Q: What does PBEsol give for randomly distributed substitutional Nb on Sc sites in scandium trialuminide (space group Pm-3m) (5.8 defects per 100 lattice sites, i.e. 23% of the Sc sublattice)?
A: The closest Nb···Nb contact is 4.01 Å, the minimum interatomic distance r_min for Nb-Sc pairs is 4.00 Å, the minimum interatomic distance r_min for Nb-Al pairs is 2.81 Å, the closest Sc···Sc contact is 4.01 Å, the minimum interatomic distance r_min for Sc-Al pairs is 2.84 Å and the closest Al···Al contact is 2.80 Å.